Computed values

La₂GaN₃ (C2/c)
functional: r2SCAN
remark: without LO-TO splitting
top optical phonon: 791 cm⁻¹

AuCr(SO4)2 (C2/m)
functional: r2SCAN+U
remark: has imaginary modes; without LO-TO splitting
top optical phonon: 1226 cm⁻¹

ErAsTe (Pnma)
functional: r2SCAN
remark: without LO-TO splitting
top optical phonon: 228 cm⁻¹

CrWO₄ (Cmmm)
functional: PBEsol+U
remark: without LO-TO splitting
top optical phonon: 800 cm⁻¹